r²SCAN+rVV10 with HSE06 band edges gives BN(0001) (P6₃/mmc) covered by LaMg₃(100) (Fm3̄m), fit 2 (remark: this method failed a lab check: a barrier's change between two metals on one substrate) a ΦBn of 1.12 eV and a ΦBp of 4.40 eV. r²SCAN+rVV10 predicts that W(110) deposited on lithium niobate-structured LiTaO₃(112̄0) has an interface spacing of 1.43 angstrom.